Calculated properties

We ran r²SCAN on a neutral cadmium antisite on the sodium site (CdNa) in orthorhombic Br4 Cd1 Na2 (space group #65) (28-site supercell) and found that its mean outward shift of the defect site's first shell of neighbours is 0.073 Å and its largest shift of a host atom is 0.084 Å. We ran GGA-PBEsol on a neutral Mn vacancy in Ba2UMnO6 (space group Fm-3m) (40-atom cell) and found that its mean outward shift of the defect site's first shell of neighbours is 0.162 Å and its largest shift of a host atom is 0.162 Å. When a neutral Sb-on-As antisite (site 3 of 3) in Ga7As5Sb2 (space group Imm2) (28-atom cell) is calculated with r²SCAN, the mean outward shift of the defect site's first shell of neighbours is 0.127 Å and the largest shift of a host atom is 0.145 Å. We ran r²SCAN on a neutral germanium-site vacancy (VGe) (site 2 of 4) in monoclinic Ge2 Si5 (space group #8) (42-site supercell) and found that its mean outward shift of the defect site's first shell of neighbours is -0.622 Å and its largest shift of a host atom is 2.256 Å. We ran r²SCAN on a neutral silicon antisite on the gallium site (SiGa) in hexagonal Ba1 Ca1 Ga2 Si2 (space group #194) (36-site supercell) and found that its mean outward shift of the defect site's first shell of neighbours is -0.006 Å and its largest shift of a host atom is 0.217 Å. We ran GGA-PBEsol on a neutral Al vacancy (next to 8 Cu and 4 Mn) in MnCu4ZnAl2 (space group P4/mmm) (32-atom cell) and found that its mean outward shift of the defect site's first shell of neighbours is -0.037 Å and its largest shift of a host atom is 0.073 Å. We ran GGA-PBEsol on a neutral phosphorus antisite on the cadmium site (PCd) in rhombohedral Cd1 Li4 P2 (space group #166) (28-site supercell) and found that its mean outward shift of the defect site's first shell of neighbours is -0.464 Å and its largest shift of a host atom is 0.566 Å. When a neutral tantalum-site vacancy (VTa) (next to 12 Al) in tetragonal Al5 Cu1 Ta2 (space group #123) (32-site supercell) is calculated with r²SCAN, the mean outward shift of the defect site's first shell of neighbours is 0.042 Å and the largest shift of a host atom is 0.497 Å. We ran r²SCAN on a neutral lanthanum-site vacancy (VLa) (6-fold site) in monoclinic La4 N2 O3 (space group #12) (45-site supercell) and found that its mean outward shift of the defect site's first shell of neighbours is 0.317 Å and its largest shift of a host atom is 0.384 Å. When a neutral scandium-site vacancy (VSc) in hexagonal ordered ScSe0.5S0.5 (space group #194) (32-site supercell) is calculated with r²SCAN, the mean outward shift of the defect site's first shell of neighbours is 0.001 Å and the largest shift of a host atom is 0.099 Å. When a neutral vanadium-site vacancy (v_V) (site 5 of 9) in triclinic S8 V9 (space group #1) (34-site supercell) is calculated with r²SCAN, the mean outward shift of the defect site's first shell of neighbours is -0.030 Å and the largest shift of a host atom is 0.116 Å. When a neutral In vacancy in InGeI3 (space group Cmcm) (30-atom cell) is calculated with r²SCAN, the mean outward shift of the defect site's first shell of neighbours is -0.039 Å and the largest shift of a host atom is 0.243 Å. We ran r²SCAN on a neutral fluorine-site vacancy (v_F) in monoclinic F1 O4 V1 Zr1 (space group #12) (28-site supercell) and found that its mean outward shift of the defect site's first shell of neighbours is -0.190 Å and its largest shift of a host atom is 1.121 Å. We ran r²SCAN on a neutral indium-site vacancy (VIn) in tetragonal Bi1 In2 Sb1 (space group #122) (32-site supercell) and found that its mean outward shift of the defect site's first shell of neighbours is -0.375 Å and its largest shift of a host atom is 0.469 Å. When a neutral magnesium antisite on the iridium site (MgIr) (4-fold site) in tetragonal Al1 B2 Ir5 Mg2 (space group #127) (40-site supercell) is calculated with r²SCAN, the mean outward shift of the defect site's first shell of neighbours is 0.138 Å and the largest shift of a host atom is 0.146 Å. We ran r²SCAN on a neutral gallium antisite on the zinc site (GaZn) in monoclinic Ag3 Ga1 Mg1 Zn1 (space group #11) (36-site supercell) and found that its mean outward shift of the defect site's first shell of neighbours is 0.022 Å and its largest shift of a host atom is 0.055 Å.